Relaxed structures from a DFT study of Co(iPr-amd)2 adsorbed on Si-terminated CoSi2(111) precovered with 2.0 N(CH3)2 per nm²

They can include metastable forms and reference structures, such as a clean host or a free molecule. Learned potentials proposed many of the starting structures, and made any amorphous part.

A slab (C22Co49H52N7Si96, net moment 1.2 μB), relaxed in rev-vdW-DF2 with the first 72 atoms held:
226
Lattice="13.1029 0 0 -6.5515 11.3475 0 0 0 32.5" pbc="T T F"
Si 4.368 0 6
Si 10.919 0 6
Si 1.092 1.891 6
Si 7.643 1.891 6
Si -2.184 3.783 6
Si 4.368 3.783 6
Si 1.092 5.674 6
Si 7.643 5.674 6
Si -2.184 7.565 6
Si 4.368 7.565 6
Si -5.46 9.456 6
Si 1.092 9.456 6
Co 2.184 0 6.772
Co 8.735 0 6.772
Co -1.092 1.891 6.772
Co 5.46 1.891 6.772
Co 2.184 3.783 6.772
Co 8.735 3.783 6.772
Co -1.092 5.674 6.772
Co 5.459 5.674 6.772
Co -4.368 7.565 6.772
Co 2.184 7.565 6.772
Co -1.092 9.456 6.772
Co 5.459 9.456 6.772
Si 0 0 7.544
Si 6.551 0 7.544
Si 3.276 1.891 7.544
Si 9.827 1.891 7.544
Si 0 3.783 7.544
Si 6.551 3.783 7.544
Si -3.276 5.674 7.544
Si 3.276 5.674 7.544
Si 0 7.565 7.544
Si 6.551 7.565 7.544
Si -3.276 9.456 7.544
Si 3.276 9.456 7.544
Si 2.184 0 9.088
Si 8.735 0 9.088
Si -1.092 1.891 9.088
Si 5.46 1.891 9.088
Si 2.184 3.783 9.088
Si 8.735 3.783 9.088
Si -1.092 5.674 9.088
Si 5.459 5.674 9.088
Si -4.368 7.565 9.088
Si 2.184 7.565 9.088
Si -1.092 9.456 9.088
Si 5.459 9.456 9.088
Co 0 0 9.861
Co 6.551 0 9.861
Co 3.276 1.891 9.861
Co 9.827 1.891 9.861
Co 0 3.783 9.861
Co 6.551 3.783 9.861
Co -3.276 5.674 9.861
Co 3.276 5.674 9.861
Co 0 7.565 9.861
Co 6.551 7.565 9.861
Co -3.276 9.456 9.861
Co 3.276 9.456 9.861
Si 4.368 0 10.633
Si 10.919 0 10.633
Si 1.092 1.891 10.633
Si 7.643 1.891 10.633
Si -2.184 3.783 10.633
Si 4.368 3.783 10.633
Si 1.092 5.674 10.633
Si 7.643 5.674 10.633
Si -2.184 7.565 10.633
Si 4.368 7.565 10.633
Si -5.46 9.456 10.633
Si 1.092 9.456 10.633
Si 0.008 0.006 12.175
Si 3.289 1.906 12.186
Si 9.84 1.914 12.178
Si 0.011 3.768 12.184
Si 6.547 3.789 12.173
Si 3.259 5.677 12.186
Si 9.807 5.675 12.18
Si -0.006 7.556 12.179
Si 6.559 7.59 12.184
Si -3.266 9.441 12.185
Si 3.289 9.439 12.183
Si -0.024 11.34 12.181
Co 10.924 0.007 12.91
Co 7.639 1.888 12.898
Co 1.092 9.449 12.915
Co 1.114 1.872 12.96
Co -2.167 3.811 12.95
Co 4.381 3.811 12.959
Co 1.064 5.67 12.957
Co 7.609 5.684 12.957
Co -2.175 7.537 12.961
Co 4.384 7.545 12.957
Co -5.443 9.488 12.956
Co -2.209 11.344 12.958
Si -1.086 1.895 13.694
Si 5.46 1.895 13.694
Si 2.189 3.783 13.696
Si 8.731 3.785 13.666
Si -4.37 7.57 13.688
Si 2.183 7.561 13.698
Si -1.093 9.449 13.698
Si 5.465 9.463 13.698
Si 2.182 11.344 13.666
Si 2.193 0.002 13.806
Si -1.093 5.669 13.804
Si 5.446 5.682 13.805
Si 10.882 0.006 15.192
Si 7.661 1.855 15.178
Si 1.098 9.454 15.214
Si 1.102 1.858 15.265
Si -2.187 3.801 15.26
Si 4.423 3.801 15.268
Si 1.049 5.686 15.269
Si 7.571 5.655 15.255
Si -2.171 7.525 15.268
Si 4.384 7.547 15.274
Si -5.47 9.506 15.264
Si -2.198 11.344 15.271
Co 8.719 3.779 15.945
Co -1.089 1.89 15.99
Co 5.492 1.882 15.996
Co 2.209 3.782 15.975
Co 2.196 7.573 15.996
Co 8.718 7.558 15.964
Co -1.086 9.443 15.994
Co 5.444 9.487 16.001
Co 2.174 11.331 15.968
Co 2.183 0.006 16.266
Co -1.088 5.672 16.27
Co 5.456 5.675 16.274
Si 3.346 1.936 16.626
Si 9.809 1.877 16.585
Si 0.061 3.739 16.626
Si 6.558 7.648 16.631
Si -3.233 9.406 16.613
Si 3.198 5.7 16.664
Si 9.713 5.663 16.671
Si 0.076 7.63 16.71
Si 3.262 9.474 16.685
Si 0.022 11.334 16.673
Si 12.957 0.009 16.78
Si 6.638 3.659 16.763
N 1.099 0.025 18.118
N 6.034 4.729 18.115
N -2.271 5.645 18.096
H 10.806 3.53 18.336
H 1.064 2.137 18.381
H 4.213 3.672 18.407
H 7.857 5.797 18.375
H -2.274 7.752 18.399
H 7.648 9.265 18.416
C -2.231 4.442 18.941
C 1.178 1.22 18.971
C 4.957 4.238 18.984
C 7.029 5.393 18.971
C -2.185 6.821 18.972
C -5.298 10.192 18.982
H 4.112 7.912 19.135
H -1.512 10.888 19.077
H 0.827 5.389 19.198
H 8.666 1.671 19.326
H 10.254 0.887 19.447
H -4.281 10.181 19.41
H 2.154 1.245 19.484
H -1.291 4.421 19.512
H 4.46 5.095 19.468
H 6.552 6.227 19.513
H -1.219 6.832 19.503
H 4.545 10.368 19.566
H 0.377 1.193 19.736
H 6.676 1.359 19.659
H 2.106 4.264 19.685
H 10.024 4.454 19.653
H 7.434 4.674 19.71
H -3.001 6.789 19.719
H 4.318 1.007 19.781
H 5.372 3.577 19.768
H 7.073 10.233 19.809
H 5.653 8.284 19.944
C 4.967 0.144 19.995
C 9.291 1.022 19.957
C 1.343 4.958 20.07
C 4.559 8.299 20.064
H 2.779 6.491 20.228
C 2.06 11.057 20.204
C 4.096 9.721 20.348
N 2.644 9.85 20.252
C 6.343 0.638 20.432
N 0.759 10.897 20.463
H 0.626 4.36 20.653
H -2.065 10.883 20.774
H 9.472 1.551 20.909
C 2.016 6.062 20.893
H 4.3 7.637 20.903
Co 0.996 9.059 20.872
H -3.12 8.766 21.115
N 1.144 7.189 21.206
C 4.605 10.174 21.724
C 6.281 1.372 21.779
H 5.531 2.178 21.75
H 3.507 4.782 21.83
N -0.529 8.404 21.798
H 5.698 10.052 21.799
C 0.003 7.175 21.901
H 4.365 11.229 21.923
H 7.253 1.817 22.038
C 2.735 5.508 22.13
H -0.319 5.066 22.208
C -2.986 8.566 22.187
H -3.178 7.496 22.359
H 4.134 9.563 22.51
H -1.498 10.061 22.465
H 6.005 0.675 22.585
C -1.577 8.977 22.637
C -0.561 6.022 22.684
H 3.221 6.319 22.692
H -3.745 9.137 22.745
H 2.038 4.993 22.808
H -1.651 6.1 22.771
H -0.138 6.004 23.701
C -1.363 8.774 24.143
H -0.328 9.026 24.419
H -1.567 7.743 24.462
H -2.039 9.433 24.707

A slab (C22Co49H52N7Si96, net moment 1.2 μB), relaxed in rev-vdW-DF2 with the first 72 atoms held:
226
Lattice="13.1029 0 0 -6.5515 11.3475 0 0 0 32.5" pbc="T T F"
Si 4.368 0 6
Si 10.919 0 6
Si 1.092 1.891 6
Si 7.643 1.891 6
Si -2.184 3.783 6
Si 4.368 3.783 6
Si 1.092 5.674 6
Si 7.643 5.674 6
Si -2.184 7.565 6
Si 4.368 7.565 6
Si -5.46 9.456 6
Si 1.092 9.456 6
Co 2.184 0 6.772
Co 8.735 0 6.772
Co -1.092 1.891 6.772
Co 5.46 1.891 6.772
Co 2.184 3.783 6.772
Co 8.735 3.783 6.772
Co -1.092 5.674 6.772
Co 5.459 5.674 6.772
Co -4.368 7.565 6.772
Co 2.184 7.565 6.772
Co -1.092 9.456 6.772
Co 5.459 9.456 6.772
Si 0 0 7.544
Si 6.551 0 7.544
Si 3.276 1.891 7.544
Si 9.827 1.891 7.544
Si 0 3.783 7.544
Si 6.551 3.783 7.544
Si -3.276 5.674 7.544
Si 3.276 5.674 7.544
Si 0 7.565 7.544
Si 6.551 7.565 7.544
Si -3.276 9.456 7.544
Si 3.276 9.456 7.544
Si 2.184 0 9.088
Si 8.735 0 9.088
Si -1.092 1.891 9.088
Si 5.46 1.891 9.088
Si 2.184 3.783 9.088
Si 8.735 3.783 9.088
Si -1.092 5.674 9.088
Si 5.459 5.674 9.088
Si -4.368 7.565 9.088
Si 2.184 7.565 9.088
Si -1.092 9.456 9.088
Si 5.459 9.456 9.088
Co 0 0 9.861
Co 6.551 0 9.861
Co 3.276 1.891 9.861
Co 9.827 1.891 9.861
Co 0 3.783 9.861
Co 6.551 3.783 9.861
Co -3.276 5.674 9.861
Co 3.276 5.674 9.861
Co 0 7.565 9.861
Co 6.551 7.565 9.861
Co -3.276 9.456 9.861
Co 3.276 9.456 9.861
Si 4.368 0 10.633
Si 10.919 0 10.633
Si 1.092 1.891 10.633
Si 7.643 1.891 10.633
Si -2.184 3.783 10.633
Si 4.368 3.783 10.633
Si 1.092 5.674 10.633
Si 7.643 5.674 10.633
Si -2.184 7.565 10.633
Si 4.368 7.565 10.633
Si -5.46 9.456 10.633
Si 1.092 9.456 10.633
Si 6.548 0.006 12.177
Si 3.276 1.892 12.175
Si 9.845 1.89 12.189
Si 0.008 3.792 12.177
Si 6.553 3.763 12.182
Si -3.272 5.678 12.175
Si 3.268 5.688 12.19
Si 0.007 7.582 12.182
Si 6.547 7.567 12.175
Si -3.294 9.437 12.19
Si 3.283 9.463 12.178
Si 6.534 11.338 12.187
Co 1.092 1.892 12.909
Co -2.164 3.81 12.948
Co 4.365 3.783 12.924
Co 7.641 5.672 12.904
Co 1.106 9.488 12.939
Co -2.192 11.344 12.915
Co 7.657 1.872 12.958
Co 1.071 5.684 12.968
Co -2.171 7.546 12.959
Co 4.378 7.59 12.954
Co 7.612 9.45 12.97
Co 4.359 11.329 12.994
Si -1.085 1.897 13.681
Si 5.456 1.887 13.704
Si 2.184 3.786 13.701
Si 8.742 3.78 13.672
Si 5.458 5.676 13.684
Si 2.186 7.577 13.688
Si 8.731 7.558 13.699
Si -1.097 9.457 13.682
Si -4.375 11.344 13.687
Si 8.742 0.011 13.797
Si -1.085 5.687 13.804
Si 5.452 9.458 13.818
Si 1.097 1.895 15.199
Si 4.367 3.769 15.227
Si -2.149 3.854 15.248
Si 7.654 5.631 15.187
Si 1.101 9.519 15.226
Si -2.194 11.342 15.214
Si 7.645 1.871 15.266
Si 1.057 5.672 15.281
Si -2.175 7.528 15.274
Si 4.386 7.57 15.264
Si 7.61 9.428 15.282
Si 4.355 11.328 15.305
Co 5.449 1.88 16.01
Co 11.986 1.896 15.965
Co 2.181 3.771 16.005
Co 8.742 3.753 15.958
Co 5.473 5.683 15.985
Co 8.722 7.544 15.994
Co 2.162 7.559 15.969
Co -1.09 9.426 15.973
Co -4.372 11.345 15.984
Co 8.721 0.01 16.233
Co -1.093 5.67 16.269
Co 5.441 9.46 16.259
Si 0.033 0.092 16.621
Si 6.541 3.796 16.627
Si 3.289 5.657 16.599
Si 3.188 9.39 16.64
Si -3.269 9.462 16.595
Si 3.263 1.88 16.698
Si 9.886 2 16.73
Si 0.017 3.681 16.671
Si 9.729 5.633 16.669
Si -0.095 11.302 16.661
Si 6.616 7.454 16.766
Si 0.061 7.67 16.762
N 9.275 0.955 18.078
N -0.548 6.612 18.116
N 6.002 8.518 18.122
H 7.461 2.043 18.347
H 1.287 5.564 18.378
H 4.211 7.406 18.411
H -2.366 7.683 18.398
H -5.264 9.56 18.386
H 4.537 11.23 18.367
C 10.24 0.265 18.948
C 8.189 1.466 18.93
C 0.432 5.917 18.966
C -1.63 7.114 18.979
C 4.921 8.016 18.983
C 6.975 9.223 18.971
H 4.908 0.409 19.052
H 4.186 3.395 19.27
H 6.612 5.5 19.343
H 7.668 0.623 19.412
H -0.049 5.048 19.448
H 4.378 8.861 19.437
H 6.497 10.106 19.433
H 8.144 4.644 19.543
H -2.14 6.263 19.464
H 3.183 10.773 19.454
H 10.62 0.962 19.717
H 8.604 2.116 19.721
H 0.805 6.602 19.75
H 5.346 7.401 19.795
H -1.213 7.775 19.762
H 7.331 8.555 19.777
H -2.827 10.643 19.771
H 4.695 4.931 19.993
C 7.485 5.394 20.006
H 8.025 6.355 20.013
C -1.962 11.288 19.996
C 4.376 3.911 20.227
H 1.119 9.636 20.302
H -1.139 10.652 20.354
H 3.42 1.628 20.579
H 10.934 2.86 20.807
H 3.418 3.96 20.77
C 4.217 1.006 21.028
C 5.41 3.168 21.025
H 9.763 4.144 21.169
N 5.346 1.87 21.341
H 0.831 8.212 21.334
C 1.307 9.204 21.298
C 7.107 4.976 21.432
H 2.392 9.055 21.404
N 6.573 3.624 21.513
C 10.576 3.54 21.595
H 5.239 6.118 21.684
H -1.699 4.216 21.862
Co 7.129 1.889 22.01
H 8.048 4.936 22.002
H -3.754 11.09 22.092
C 6.221 5.996 22.163
H 6.713 6.981 22.184
H -0.355 10.179 22.194
H 11.045 0.007 22.296
C 3.656 0.394 22.316
N 7.759 0.123 22.356
C 0.723 10.098 22.402
N 8.974 1.895 22.517
C 8.993 0.563 22.628
C 10.102 2.759 22.827
H -2.128 11.142 22.829
H 3.472 10.027 22.886
H 3.329 1.182 23.011
C 3.662 11.099 22.971
H 10.947 2.126 23.156
H 6.051 5.67 23.2
H 8.873 4.305 23.752
H 0.292 8.512 23.826
C 0.84 9.466 23.797
C 9.748 3.685 23.997
H 3.996 11.307 24
H 1.882 9.26 24.08
H -2.513 4.35 24.24
H 0.407 10.137 24.553
H 9.496 3.096 24.89

A slab (C22Co49H52N7Si96, net moment 1.2 μB), relaxed in rev-vdW-DF2 with the first 72 atoms held:
226
Lattice="13.1029 0 0 -6.5515 11.3475 0 0 0 32.5" pbc="T T F"
Si 4.368 0 6
Si 10.919 0 6
Si 1.092 1.891 6
Si 7.643 1.891 6
Si -2.184 3.783 6
Si 4.368 3.783 6
Si 1.092 5.674 6
Si 7.643 5.674 6
Si -2.184 7.565 6
Si 4.368 7.565 6
Si -5.46 9.456 6
Si 1.092 9.456 6
Co 2.184 0 6.772
Co 8.735 0 6.772
Co -1.092 1.891 6.772
Co 5.46 1.891 6.772
Co 2.184 3.783 6.772
Co 8.735 3.783 6.772
Co -1.092 5.674 6.772
Co 5.459 5.674 6.772
Co -4.368 7.565 6.772
Co 2.184 7.565 6.772
Co -1.092 9.456 6.772
Co 5.459 9.456 6.772
Si 0 0 7.544
Si 6.551 0 7.544
Si 3.276 1.891 7.544
Si 9.827 1.891 7.544
Si 0 3.783 7.544
Si 6.551 3.783 7.544
Si -3.276 5.674 7.544
Si 3.276 5.674 7.544
Si 0 7.565 7.544
Si 6.551 7.565 7.544
Si -3.276 9.456 7.544
Si 3.276 9.456 7.544
Si 2.184 0 9.088
Si 8.735 0 9.088
Si -1.092 1.891 9.088
Si 5.46 1.891 9.088
Si 2.184 3.783 9.088
Si 8.735 3.783 9.088
Si -1.092 5.674 9.088
Si 5.459 5.674 9.088
Si -4.368 7.565 9.088
Si 2.184 7.565 9.088
Si -1.092 9.456 9.088
Si 5.459 9.456 9.088
Co 0 0 9.861
Co 6.551 0 9.861
Co 3.276 1.891 9.861
Co 9.827 1.891 9.861
Co 0 3.783 9.861
Co 6.551 3.783 9.861
Co -3.276 5.674 9.861
Co 3.276 5.674 9.861
Co 0 7.565 9.861
Co 6.551 7.565 9.861
Co -3.276 9.456 9.861
Co 3.276 9.456 9.861
Si 4.368 0 10.633
Si 10.919 0 10.633
Si 1.092 1.891 10.633
Si 7.643 1.891 10.633
Si -2.184 3.783 10.633
Si 4.368 3.783 10.633
Si 1.092 5.674 10.633
Si 7.643 5.674 10.633
Si -2.184 7.565 10.633
Si 4.368 7.565 10.633
Si -5.46 9.456 10.633
Si 1.092 9.456 10.633
Si 13.097 0.002 12.178
Si 3.259 1.863 12.197
Si 9.827 1.894 12.175
Si 0.002 3.75 12.188
Si 6.552 3.795 12.175
Si -3.253 5.673 12.19
Si 3.283 5.68 12.173
Si 0.003 7.562 12.174
Si 6.561 7.587 12.183
Si -3.273 9.455 12.181
Si 3.261 9.473 12.188
Si -0.024 11.338 12.185
Co 7.637 1.893 12.904
Co 4.364 3.78 12.912
Co 1.095 5.662 12.905
Co 7.651 5.686 12.92
Co 4.37 7.577 12.919
Co 10.922 0.022 12.955
Co 1.075 1.86 13.001
Co -2.172 3.76 12.959
Co -2.163 7.581 12.958
Co -5.447 9.485 12.953
Co 1.063 9.454 12.957
Co -2.197 11.319 12.99
Si 8.721 0.005 13.683
Si 5.451 1.894 13.675
Si 2.186 3.771 13.68
Si 8.737 3.785 13.689
Si -1.081 5.665 13.687
Si 5.461 5.682 13.691
Si -4.36 7.568 13.687
Si 2.182 7.564 13.685
Si 5.455 9.467 13.693
Si 12.005 1.885 13.811
Si -1.091 9.453 13.81
Si -4.364 11.346 13.811
Si 7.608 1.909 15.183
Si 4.382 3.805 15.21
Si 1.127 5.636 15.187
Si 7.63 5.672 15.222
Si 4.361 7.558 15.223
Si 10.864 0.02 15.254
Si 1.047 1.849 15.319
Si 10.903 3.742 15.274
Si -2.14 7.557 15.262
Si 1.068 9.428 15.268
Si 7.63 9.472 15.252
Si -2.175 11.329 15.302
Co 8.702 0.001 15.97
Co 5.46 1.905 15.969
Co 2.193 3.751 15.971
Co 8.714 3.774 15.993
Co -1.084 5.661 15.979
Co 5.456 5.681 16.005
Co 2.167 7.536 15.984
Co -4.367 7.569 15.976
Co 5.454 9.468 15.988
Co 11.985 1.862 16.236
Co -4.333 11.345 16.234
Co -1.076 9.449 16.267
Si 0.044 3.841 16.612
Si 9.813 5.666 16.593
Si 6.538 7.558 16.649
Si -3.289 9.403 16.599
Si 3.272 9.43 16.595
Si 6.571 0.09 16.657
Si 9.675 1.891 16.738
Si 3.357 1.959 16.65
Si 6.54 3.788 16.68
Si 3.273 5.657 16.675
Si 6.513 11.293 16.732
Si 0.069 7.424 16.766
N 10.86 1.847 18.12
N -0.528 8.488 18.125
N -5.409 11.334 18.123
H 1.076 2.097 18.374
H -2.194 3.956 18.404
H -2.359 7.436 18.401
H 7.674 9.23 18.422
H 1.318 9.509 18.399
H 4.237 11.082 18.37
C 1.305 1.19 18.948
H 8.139 5.42 18.93
C 10.866 0.648 18.973
C 11.003 3.028 18.983
C -1.628 8.015 18.979
C 0.456 9.165 18.983
C -5.287 10.157 18.993
H 6.295 1.881 19.154
H 1.862 5.016 19.21
H 2.341 1.261 19.32
H 3.462 7.329 19.339
H -2.137 8.881 19.437
H -1.11 3.013 19.467
H -0.016 10.037 19.468
H -4.288 10.14 19.463
H 11.795 0.61 19.565
H 0.309 5.788 19.622
H 5.964 7.708 19.57
H 10.013 0.674 19.677
H 7.818 6.962 19.746
H 0.631 1.143 19.826
H 7.753 1.063 19.764
H 10.23 3.02 19.772
H -1.233 7.374 19.79
H 0.816 8.472 19.766
H 3.985 8.967 19.789
H 7.053 10.2 19.794
H 8.162 3.413 19.876
C 7.864 5.878 19.897
H 0.593 4.082 20.029
C 1.07 5.073 19.973
C 6.908 1.71 20.051
C 3.936 7.922 20.135
C 6.562 5.312 20.382
C 5.341 7.42 20.44
C 7.426 3.033 20.609
H 8.676 5.657 20.609
N 5.41 5.967 20.567
H 4.133 0.45 20.684
N 6.37 4.029 20.709
H 6.304 1.165 20.788
H 3.306 7.9 21.038
H 2.128 6.462 21.186
Co 4.589 4.36 21.261
C 1.654 5.484 21.326
H 5.82 9.197 21.618
C 3.886 0.298 21.745
N 2.746 4.598 21.713
C 5.893 8.1 21.7
H 2.805 0.105 21.819
H 0.555 2.838 21.823
H 8.933 2.086 21.877
H 6.946 7.834 21.878
N 3.861 2.786 22.022
C 8.138 2.845 21.955
C 2.636 3.32 22.095
H -0.03 6.569 22.144
H -2.141 10.743 22.096
H 8.588 3.786 22.304
C 0.576 5.686 22.402
H 1.516 1.532 22.545
H 5.414 1.57 22.511
C 1.375 2.616 22.518
H -0.112 4.833 22.486
C 4.317 1.517 22.575
H 5.309 7.78 22.578
H 7.421 2.514 22.723
H 1.035 5.864 23.385
H 1.059 2.95 23.519
C 3.986 1.357 24.065
H 2.913 1.206 24.244
H 4.517 0.485 24.475
H 4.306 2.249 24.623

A slab (C22Co49H52N7Si96, net moment 2 μB), relaxed in rev-vdW-DF2 with the first 72 atoms held:
226
Lattice="13.1029 0 0 -6.5515 11.3475 0 0 0 32.5" pbc="T T F"
Si 4.368 0 6
Si 10.919 0 6
Si 1.092 1.891 6
Si 7.643 1.891 6
Si -2.184 3.783 6
Si 4.368 3.783 6
Si 1.092 5.674 6
Si 7.643 5.674 6
Si -2.184 7.565 6
Si 4.368 7.565 6
Si -5.46 9.456 6
Si 1.092 9.456 6
Co 2.184 0 6.772
Co 8.735 0 6.772
Co -1.092 1.891 6.772
Co 5.46 1.891 6.772
Co 2.184 3.783 6.772
Co 8.735 3.783 6.772
Co -1.092 5.674 6.772
Co 5.459 5.674 6.772
Co -4.368 7.565 6.772
Co 2.184 7.565 6.772
Co -1.092 9.456 6.772
Co 5.459 9.456 6.772
Si 0 0 7.544
Si 6.551 0 7.544
Si 3.276 1.891 7.544
Si 9.827 1.891 7.544
Si 0 3.783 7.544
Si 6.551 3.783 7.544
Si -3.276 5.674 7.544
Si 3.276 5.674 7.544
Si 0 7.565 7.544
Si 6.551 7.565 7.544
Si -3.276 9.456 7.544
Si 3.276 9.456 7.544
Si 2.184 0 9.088
Si 8.735 0 9.088
Si -1.092 1.891 9.088
Si 5.46 1.891 9.088
Si 2.184 3.783 9.088
Si 8.735 3.783 9.088
Si -1.092 5.674 9.088
Si 5.459 5.674 9.088
Si -4.368 7.565 9.088
Si 2.184 7.565 9.088
Si -1.092 9.456 9.088
Si 5.459 9.456 9.088
Co 0 0 9.861
Co 6.551 0 9.861
Co 3.276 1.891 9.861
Co 9.827 1.891 9.861
Co 0 3.783 9.861
Co 6.551 3.783 9.861
Co -3.276 5.674 9.861
Co 3.276 5.674 9.861
Co 0 7.565 9.861
Co 6.551 7.565 9.861
Co -3.276 9.456 9.861
Co 3.276 9.456 9.861
Si 4.368 0 10.633
Si 10.919 0 10.633
Si 1.092 1.891 10.633
Si 7.643 1.891 10.633
Si -2.184 3.783 10.633
Si 4.368 3.783 10.633
Si 1.092 5.674 10.633
Si 7.643 5.674 10.633
Si -2.184 7.565 10.633
Si 4.368 7.565 10.633
Si -5.46 9.456 10.633
Si 1.092 9.456 10.633
Si 13.093 0.003 12.165
Si 3.298 1.899 12.188
Si 9.804 1.898 12.181
Si -0.013 3.781 12.173
Si 6.551 3.786 12.179
Si -3.265 5.657 12.194
Si 3.302 5.678 12.189
Si 6.552 7.546 12.174
Si 0.004 7.558 12.176
Si 3.272 9.444 12.185
Si -3.254 9.456 12.182
Si -0.024 11.345 12.19
Co 10.91 0.008 12.918
Co 1.091 1.896 12.901
Co 1.097 5.667 12.913
Co 7.647 9.446 12.885
Co 1.077 9.451 12.943
Co 7.61 1.897 12.953
Co 4.394 3.793 12.988
Co 10.924 3.758 12.971
Co 7.633 5.663 12.96
Co -2.161 7.567 12.952
Co 4.394 7.568 12.972
Co -2.19 11.346 12.991
Si 2.155 0.008 13.683
Si 8.721 0.003 13.68
Si -1.08 1.881 13.733
Si 2.187 3.783 13.68
Si 8.742 3.776 13.726
Si -1.084 5.653 13.715
Si -4.351 7.55 13.671
Si 2.191 7.559 13.685
Si 5.467 9.481 13.703
Si 5.444 1.892 13.787
Si 5.472 5.687 13.801
Si -1.092 9.452 13.773
Si 7.664 9.415 15.126
Si 10.882 0.037 15.198
Si 1.074 1.946 15.181
Si 1.117 5.641 15.203
Si 1.079 9.434 15.239
Si 7.607 1.913 15.251
Si -2.11 3.677 15.314
Si 4.413 3.829 15.294
Si 7.671 5.676 15.266
Si -2.131 7.512 15.261
Si 4.455 7.646 15.278
Si -2.266 11.342 15.287
Co 8.718 0.027 15.97
Co 8.766 3.722 16.03
Co 2.201 3.772 15.976
Co -1.042 5.601 16.028
Co -4.347 7.537 15.964
Co 2.225 7.606 15.978
Co -4.614 11.332 16.026
Co -0.971 1.732 16.115
Co 5.592 9.649 16.059
Co 5.36 1.861 16.182
Co 5.488 5.728 16.206
Co -1.122 9.457 16.167
Si -3.389 9.475 16.535
Si 0.02 11.343 16.528
Si 3.1 1.803 16.629
Si -3.237 5.627 16.625
Si 3.204 5.685 16.573
Si 3.352 9.52 16.592
Si 6.601 3.78 16.713
Si 0.074 7.434 16.731
Si 6.621 7.749 16.738
Si 9.922 1.85 16.817
Si 0.051 3.745 16.913
Si -6.498 11.268 17.47
N -0.516 8.575 18.041
N 5.896 2.74 18.063
N 5.947 6.717 18.081
H 4.142 3.894 18.306
H 4.103 7.753 18.341
H 1.374 9.497 18.261
H 7.686 1.661 18.373
H 7.811 5.793 18.35
H -2.365 7.61 18.421
Co 11.671 1.607 18.507
H -4.088 10.397 18.575
N -0.037 3.42 18.779
C 6.781 1.953 18.919
C 4.786 3.218 18.88
H 2.067 5.216 18.872
C 6.893 5.989 18.916
C 4.861 7.224 18.929
C -1.674 8.32 18.894
C 0.497 9.236 18.862
H 1.871 2.662 18.971
H -4.445 8.21 18.969
H -2.194 9.272 19.072
H 2.617 10.907 19.095
H 4.185 2.359 19.227
H 8.693 4.03 19.208
H 6.455 5.04 19.249
H -0.386 5.982 19.234
H 6.259 1.041 19.261
H 0.078 10.155 19.305
N -5.938 10.869 19.254
H 4.375 6.382 19.451
C -4.609 10.302 19.547
C 1.229 3.317 19.587
C -1.077 4.002 19.553
H 5.268 7.922 19.686
H 0.822 8.564 19.683
H 9.107 1.161 19.815
H 7.069 2.537 19.812
H 5.162 3.746 19.779
C 1.968 4.643 19.807
H 7.149 6.571 19.816
N 11.609 0.141 19.947
N 11.099 3.162 19.858
H -1.352 7.928 19.875
C -4.656 8.798 19.877
C -0.982 5.433 19.973
H -1.973 5.887 20.032
C 9.179 0.094 20.053
H 2.899 0.818 20.077
H 9.294 5.428 20.125
H 2.977 4.429 20.189
C 8.96 4.385 20.213
H 7.457 8.488 20.224
C 6.205 10.883 20.208
C -3.773 11.16 20.502
H 1.478 5.275 20.558
H -2.769 10.719 20.609
H -3.924 8.518 20.653
H 1.751 11.148 20.652
C 10.021 3.483 20.813
C 3.906 11.148 20.812
H 0.423 1.726 20.855
C 0.981 2.665 20.948
H 8.065 4.378 20.855
H 9.538 2.518 21.003
H -0.504 5.531 20.961
H 3.925 10.053 20.969
H 1.945 2.461 21.437
H -4.203 11.265 21.508
H 0.417 3.338 21.613
C 6.425 10.252 21.569
H 5.708 9.433 21.736
H -5.677 9.853 21.714
C 10.459 0.477 22.208
H 11.173 1.311 22.24
C 10.502 3.998 22.178
H -2.358 5.068 22.163
H 6.243 11.003 22.347
H 9.463 0.877 22.451
H -1.72 3.447 22.538
H 9.695 3.854 22.912
H 4.175 11.121 23.008
